Simulation summary

Ba3ZrF10 (Cmcm, no. 63) by DFT-r2SCAN -> rms displacement at 298 K (Ba, a) 0.094 Å, rms displacement at 298 K (Ba, b) 0.095 Å, rms displacement at 298 K (Ba, c) 0.109 Å, rms displacement at 298 K (Zr, a) 0.078 Å, rms displacement at 298 K (Zr, b) 0.083 Å, rms displacement at 298 K (Zr, c) 0.076 Å
LaYGa2O6 (Pmc2_1, no. 26) by DFT-r2SCAN -> rms displacement at 298 K (La, a) 0.066 Å, rms displacement at 298 K (La, b) 0.067 Å, rms displacement at 298 K (La, c) 0.069 Å, rms displacement at 298 K (Y, a) 0.069 Å, rms displacement at 298 K (Y, b) 0.070 Å, rms displacement at 298 K (Y, c) 0.066 Å
MgZnO2 (I-42d) by DFT-r2SCAN -> rms displacement at 298 K (Mg, c) 0.082 Å, rms displacement at 298 K (Mg, perpendicular to c) 0.081 Å, rms displacement at 298 K (Zn, c) 0.086 Å, rms displacement at 298 K (Zn, perpendicular to c) 0.083 Å, rms displacement at 298 K (O, c) 0.084 Å, rms displacement at 298 K (O, perpendicular to c) 0.082 Å
Na4BiIn3S8 (R-3m, no. 166) by DFT-r2SCAN -> rms displacement at 298 K (S, c) 0.098 Å, rms displacement at 298 K (S, perpendicular to c) 0.097 Å
Cs2PO3F (caesium monofluorophosphate) (Pnma, no. 62) by DFT-r2SCAN -> rms displacement at 298 K (Cs, a) 0.150 Å, rms displacement at 298 K (Cs, b) 0.154 Å, rms displacement at 298 K (Cs, c) 0.145 Å, rms displacement at 298 K (P, a) 0.123 Å, rms displacement at 298 K (P, b) 0.126 Å, rms displacement at 298 K (P, c) 0.121 Å
YNi2SbO6 (R3, no. 146) by r²SCAN+U -> rms displacement at 298 K (Y, c) 0.068 Å, rms displacement at 298 K (Y, perpendicular to c) 0.067 Å, rms displacement at 298 K (Ni, c) 0.070 Å, rms displacement at 298 K (Ni, perpendicular to c) 0.066 Å, rms displacement at 298 K (Sb, c) 0.055 Å, rms displacement at 298 K (Sb, perpendicular to c) 0.053 Å
Pd8In2Se (P4/mmm) by DFT-r2SCAN -> rms displacement at 298 K (Pd, c) 0.085 Å, rms displacement at 298 K (Pd, perpendicular to c) 0.084 Å, rms displacement at 298 K (In, c) 0.080 Å, rms displacement at 298 K (In, perpendicular to c) 0.081 Å, rms displacement at 298 K (Se, c) 0.077 Å, rms displacement at 298 K (Se, perpendicular to c) 0.081 Å
orthorhombic barium difluoride by DFT-r2SCAN -> rms displacement at 298 K (Ba, a) 0.098 Å, rms displacement at 298 K (Ba, b) 0.101 Å, rms displacement at 298 K (Ba, c) 0.096 Å, rms displacement at 298 K (F, a) 0.126 Å, rms displacement at 298 K (F, b) 0.129 Å, rms displacement at 298 K (F, c) 0.123 Å
BiSnSbO6 (P-31c) by DFT-r2SCAN -> rms displacement at 298 K (Bi, c) 0.074 Å, rms displacement at 298 K (Bi, perpendicular to c) 0.079 Å, rms displacement at 298 K (Sn, c) 0.077 Å, rms displacement at 298 K (Sn, perpendicular to c) 0.058 Å, rms displacement at 298 K (Sb, c) 0.069 Å, rms displacement at 298 K (Sb, perpendicular to c) 0.056 Å
fergusonite LaNbO4 (C2/c) by DFT-r2SCAN -> rms displacement at 298 K (O, a) 0.103 Å, rms displacement at 298 K (O, b) 0.099 Å, rms displacement at 298 K (O, c) 0.101 Å
CuGa3As2Se2 (P-4m2, no. 115) by DFT-r2SCAN -> rms displacement at 298 K (Cu, c) 0.127 Å, rms displacement at 298 K (Cu, perpendicular to c) 0.124 Å, rms displacement at 298 K (Ga, c) 0.095 Å, rms displacement at 298 K (Ga, perpendicular to c) 0.092 Å, rms displacement at 298 K (As, c) 0.087 Å, rms displacement at 298 K (As, perpendicular to c) 0.084 Å
Co2Mn3O8 (Pmn2_1, no. 31) by r²SCAN+U -> rms displacement at 298 K (Co, a) 0.066 Å, rms displacement at 298 K (Co, b) 0.070 Å, rms displacement at 298 K (Co, c) 0.069 Å, rms displacement at 298 K (Mn, a) 0.052 Å, rms displacement at 298 K (Mn, b) 0.053 Å, rms displacement at 298 K (Mn, c) 0.065 Å